We ran GGA-PBE on Zr2TiNiSi4 [Pm] (biaxially strained by -3% in the (100) plane) and found that its electronic DOS in a window of about ±0.2 eV centered on the Fermi energy is 0.528 states/eV per atom, its strain energy is 20.40 meV atom⁻¹ and its average in-plane stress (tensile positive) is -7.276 GPa.

When Sc2PCl [Fmmm] (at a pressure of 6 GPa) is calculated with rSCAN, the electronic DOS in a window of about ±0.2 eV centered on the Fermi energy is 0.597 states/eV per atom.

We ran LDA (VWN) on IrZn [P63/mmc] (remark: doubtful) and found that its electronic DOS in a window of about ±0.2 eV centered on the Fermi energy is 0.660 states/eV per atom and its average electron speed at the Fermi level is 5.738 10⁵ m/s.

When La2CdGa [Amm2] is calculated with GGA-PBEsol, the electronic DOS in a window of about ±0.2 eV centered on the Fermi energy is 1.039 states/eV per atom and the average electron speed at the Fermi level is 2.466 10⁵ m/s.

We ran GGA-PBEsol on rock-salt niobium monocarbide [Fm-3m] and found that its electronic DOS in a window of about ±0.2 eV centered on the Fermi energy is 0.359 states/eV per atom, its average electron speed at the Fermi level is 8.171 10⁵ m/s, its VRH shear modulus G is 215.0 GPa, its modulus of elasticity (Hill average) is 527.5 GPa, its elastic stiffness c11 is 717.5 GPa and its elastic stiffness c12 is 123.9 GPa. In experiments on it, the shear modulus is 200 GPa (cubic, 293 K), the Young's modulus is 580 GPa, the C11 is 620 GPa (rock salt, single crystal) and the C12 is 200 GPa (rock salt, single crystal).

We ran PBE+D3(BJ) on tellurium [C2/m] (remark: doubtful) and found that its electronic DOS in a window of about ±0.2 eV centered on the Fermi energy is 0.485 states/eV per atom and its energy difference ΔE with respect to the P3221 phase is 23.58 meV atom⁻¹.

When LaFeSe3 [Pm-3m] is calculated with LDA, the electronic DOS in a window of about ±0.2 eV centered on the Fermi energy is 1.094 states/eV per atom, the degree of spin polarisation around E_F is -69.01 % and the maximum local spin moment is 2.116 Bohr magnetons.

When Pb2GeSn [P3m1] is calculated with GGA-PBE, the electronic DOS in a window of about ±0.2 eV centered on the Fermi energy is 0.582 states/eV per atom and the average electron speed at the Fermi level is 7.315 10⁵ m/s.

We ran rSCAN on TaAl [P4/mmm] (remark: doubtful) and found that its electronic DOS in a window of about ±0.2 eV centered on the Fermi energy is 0.379 states/eV per atom.

When Cr2Fe2C [P4/mmm] (+2% uniaxial strain parallel to [001]) is calculated with GGA-PBEsol (remark: doubtful: the average over energy may be far from the value at the Fermi level itself, and can even change the other way), the electronic DOS in a window of about ±0.2 eV centered on the Fermi energy is 0.885 states/eV per atom.

We ran TPSS on Mn2Ag4GaSi [R-3m] and found that its electronic DOS in a window of about ±0.2 eV centered on the Fermi energy is 0.323 states/eV per atom, its degree of spin polarisation around E_F is -16.04 % and its maximum local spin moment is 3.951 Bohr magnetons.

We ran GGA-PBEsol on ordered Nb0.8Ta0.2N [P-6m2] (-1% uniaxial strain parallel to [0001]) and found that its electronic DOS in a window of about ±0.2 eV centered on the Fermi energy is 0.109 states/eV per atom, its strain energy is 2.719 meV atom⁻¹ and its axial stress under uniaxial loading (tensile positive) is -7.830 GPa.

When indium [I4/mmm] (at a pressure of 4 GPa) is calculated with r²SCAN, the electronic DOS in a window of about ±0.2 eV centered on the Fermi energy is 0.408 states/eV per atom and the average electron speed at the Fermi level is 16.19 10⁵ m/s.

We ran LDA on beta-tin-type indium antimonide ((001)-plane biaxial strain: +1%, cell clamped out of plane) and found that its electronic DOS in a window of about ±0.2 eV centered on the Fermi energy is 0.429 states/eV per atom and its average electron speed at the Fermi level is 11.54 10⁵ m/s.

When CdI2-type vanadium ditelluride is calculated with PBE+D3(BJ), the electronic DOS in a window of about ±0.2 eV centered on the Fermi energy is 0.672 states/eV per atom, the average electron speed at the Fermi level is 3.205 10⁵ m/s, the degree of spin polarisation around E_F is 3.34 % and the maximum local spin moment is 0.759 Bohr magnetons.

When ZrTiSi4 [Amm2] (-1.2% biaxial strain in the (001) plane) is calculated with GGA-PBEsol, the electronic DOS in a window of about ±0.2 eV centered on the Fermi energy is 0.223 states/eV per atom, the strain energy is 4.529 meV atom⁻¹ and the average in-plane stress (tensile positive) is -4.000 GPa.